DFT results

Crystal  Space group  Case  Method  Lattice constant a [Å]  Lattice constant b [Å]  Lattice constant c [Å]  Density [g/cm³]  Mean distance to the nearest neighbour [Å]  Shortest distance from Li to its first shell of neighbours [Å]
ordered Na0.25Li0.75H  Pmmm, no. 47  +1.5% biaxial strain parallel to (100)  DFT-PBE  2.971  4.336  6.142  1.004  2.068  2.008